Simulation summary

According to HISS, SiO2 in C2 (-2.4% biaxial strain in the (010) plane) has a calculated band gap of 8.6 eV. In experiments on unstrained SiO2 (amorphous), the band gap is 8.8 eV (photoconductivity threshold taken as the gap). At the WC level, half-Heusler ZnNiSb shows an average DOS within approximately ±0.2 eV of the Fermi level of 0.380 states/eV per atom and an average band velocity magnitude at E<sub>F</sub> of 8.408 10⁵ m/s. At the r2SCAN+rVV10 level, Y2AsN in P4/mmm (at 10 GPa) shows a V/N of 18 Å³ per atom. According to PET-OMAD-S+D3(BJ) (machine-learned potential), Hf<sub>2</sub>SnSSe<sub>5</sub> in P3m1, no. 156 (+1.6% strain applied along the [11-20] axis) has a min. optical phonon freq. at Γ (imag. as negative) of 25.25 1/cm.